Calculated properties

According to r2SCAN, Ba₄Nb₆O₁₃ [I4mm] has a modulus of elasticity in shear of 88 GPa and a modulus of elasticity in tension of 224 GPa. According to HSE06, monoclinic Ga2S3 [Cc] has a computed band gap of 3.08 eV. When it is measured, the band gap is 3.2 eV. At the HSE06 level, Bi2Si2O7 [C2/m] shows a computed band gap of 3.48 eV. At the r2SCAN level, CuO₂Pd [Pmmm] shows a ρ of 7.20 g cm⁻³, a formation energy with respect to competing phases of 35 meV per atom, a cohesive energy of 4.10 eV per atom and a total DOS at the Fermi energy of 0.16 per eV per atom. At the r2SCAN+rVV10 level, C15 Ir₂La shows an E_form of -0.77 eV per atom. At the PBEsol level, V3Ni2Si [Fd-3m] shows a modulus of elasticity in shear of 47 GPa and a modulus of elasticity in tension of 132 GPa. According to r2SCAN, B₆CuNi₅ [Amm2] has a ρ of 7.25 g cm⁻³, a formation energy with respect to competing phases of 68 meV per atom, a cohesive energy of 5.47 eV per atom and a total DOS at the Fermi energy of 0.36 per eV per atom. According to r2SCAN+U, Pb2MnO6 [P42/mnm] (element: O) has a surface oxygen vacancy formation energy of -0.16 eV. At the r2SCAN level, O₈TeWZr [P2] shows a bulk modulus K of 110 GPa. According to r2SCAN, GaInS₂ [Pmn2₁] has a modulus of elasticity in shear of 21 GPa and a modulus of elasticity in tension of 50 GPa. At the r2SCAN level, the (110) surface of TaNb4S4 [I4/m] (remark: on (110), next to Nb) shows a dissociative adsorption barrier of gas-phase H₂ (r2SCAN) of 0.02 eV, a dissociation barrier of adsorbed H₂ (r2SCAN) of 0.37 eV, a r2SCAN TS energy for H₂ dissociation relative to the gas-phase molecule and clean surface of 0.02 eV and an E_FS(H₂ dissociation, adjacent fragments, r²SCAN) of -0.13 eV. According to r2SCAN, Ba₂Br₂CaO₂ [I4/mmm] has a volume per atom of 24.2 Å3/atom. At the r2SCAN level, CoFe₃(101) surface [P4₂/mmc] shows an E_ads(H) from r2SCAN of -0.74 eV, an E_ads(N) from r2SCAN of -1.25 eV and a r2SCAN adsorption energy of H relative to that of N of 0.51 eV. At the r2SCAN level, Sc₂SeTe [R3m] shows an elongation of the equilibrium morphology of 1, a flatness of the Wulff polyhedron of 1.06, an area fraction of the dominant facet family in the Wulff shape of 76 %, a Wulff-shape surface energy Σγ_hkl A_hkl/ΣA_hkl of 0.65 J/m^2, a formation energy ΔE_f for a 5 nm crystallite of -1.441 eV per atom and a sphericity (Wulff construction) of 0.87. At the the study of adsorption in HSE06 (starting from r2SCAN+rVV10's structures) level, AlN₃Sr₃(111̄) surface [P2₁/c] shows a HSE06 adsorption energy of O of -0.04 eV, a HSE06 adsorption energy of S of -2.44 eV and an E_ads(O) − E_ads(S) (HSE06) of 2.40 eV. At the r2SCAN level, B₃CsF₁₂Mg [R3̄] shows a net spin moment of 0.00 μB per atom. At the r2SCAN+rVV10 level, Cs₂NO₃ScTi(001) surface [P2₁/m] shows a surface energy σ of 0.21 J/m^2. According to r2SCAN+U, chromium niobate [Cmmm] has a net spin moment of 0.00 μB per atom. At the r2SCAN level, AcKO [P4/nmm] shows an E_form of -1.96 eV per atom. According to r2SCAN+rVV10, InLi₄S₈SbZn₂ [C2] has a volume per atom of 21.2 Å3/atom. At the r2SCAN level, the (311) surface of LaPtCu4 [F-43m] shows a surface energy σ of 1.29 J/m^2. According to r2SCAN, luzonite-type Ga₃InN₄ has an electron effective mass of 0.14 m0. At the r2SCAN+rVV10 level, K₃TaTe₄ [Pmn2₁] shows a net spin moment of 0.00 μB per atom. According to r2SCAN, Bi₄Mn₄Ni [P1̄] has a volume per atom of 22.4 Å3/atom.